First-principles data

## bare buckled-dimer Ge(100)-p(2×2) + O (0.8 nm⁻²), recoil ejection of GeO from the surface, GeO kicked as a unit along the outward surface normal, shared ligands included, bound by 2 Ge-Ge and 1 O-Ge bonds, Ge 0.07 Å below the topmost atom, 1.28 nm² supercell, T = 0 K, one 5.461 eV recoil trajectory
r²SCAN molecular dynamics results
GeO restoring force (t = 15.89 fs): 3.78 eV/Å
GeO restoring force (t = 36.34 fs): 3.71 eV/Å
GeO restoring force (t = 63.34 fs): 0.17 eV/Å
GeO restoring force (t = 90.34 fs): -0.73 eV/Å
GeO restoring force (t = 117.34 fs): 1.47 eV/Å
GeO restoring force (t = 156.34 fs): 0.33 eV/Å